Formula, Space group, System, Functional, Result
GdCuMnGe₂ (gadolinium copper manganese germanide), "I4̄m2, no. 119", -3.6% biaxial strain in the (100) plane, HSE06, D(E) averaged from about 0.2 eV below to about 0.2 eV above EF 0.280 states/eV per atom; spin polarization ratio near the Fermi energy -44.22 %; maximum atom-resolved spin moment 7.158 μ_B; strain energy Es 30.89 meV per atom; average in-plane stress (tensile positive) -8.086 GPa
YScCTe, "P3̄m1, no. 164", -, HSE06, D(E) averaged from about 0.2 eV below to about 0.2 eV above EF 0.108 states/eV per atom